DFT results

formula & case & functional & remark & reaction energy (electronic) [eV] & Gibbs free energy of reaction at 200 °C and 1 bar partial pressure of each gas [eV] & Gibbs free energy of reaction at 300 °C and 1 bar partial pressure of each gas [eV] & Gibbs free energy of reaction at 400 °C and 1 bar partial pressure of each gas [eV] \\
\hline
reaction Mo((CH3)3CN)2(N(CH3)2)2(g) + 6 H2O2(g) → Mo(s) + 12 CO(g) + 21 H2(g) + 2 N2(g) & - & rev-vdW-DF2 & this method missed its lab check, putting depositions too far uphill & 5.23 & -17.54 & -21.26 & -25.00 \\
the reaction Ru(EtCp)2(g) + 4 chd(g) → Ru(s) + 19/3 C6H6(g) + 6 H2(g) & chd: 1,3-cyclohexadiene & r2SCAN+rVV10//rev-vdW-DF2 & this method missed its lab check, putting depositions too far uphill & 0.60 & -4.88 & -5.76 & -6.66 \\